Simulation summary

## amorphous-phase InGaZnO4, In atom (bonded to 6 O; 3.08 Å from the defect) at interstitial H (charge -1; as a hydroxyl; nearest metals Ga at 2.3 Å, Ga at 2.5 Å, Zn at 2.8 Å, In at 2.9 Å and In at 3.0 Å)
r2SCAN results
remark: such values missed their lab check, which had only other elements; a learned potential made the glass; it may ionize in a larger cell; metals trap two of the electrons, and in HSE06 such forms are almost never as stable as charge +1; includes a lasting rearrangement of the glass
indium-115 quadrupolar coupling C_Q: -202 MHz
EFG asymmetry parameter η: 0.89